At the DFT-r2SCAN level, Zr2Al3 in Fdd2 shows a shear modulus of elasticity of 76 GPa and a Young's modulus E of 186 GPa.

At the the RPA on the volume (on r2SCAN's orbitals) level, Co2H6La in #65 shows a volume in the random-phase approximation of 8.25 A^3/atom.

At the r2SCAN+DMFT at 600 K with a fixed double counting level, Al2GeMn3 in #65 shows a relative DMFT spectral weight of the magnetic ions at the poorer gap edge (taken as 0 for no gap or a gap set by a wide band) of 0.00 % and a DMFT average long-lived local moment per Mn atom of 2.37 Bohr magnetons.

At the r2SCAN+rVV10 level, YSb3S6 in P21/m shows a heat of formation of -0.84 eV/atom.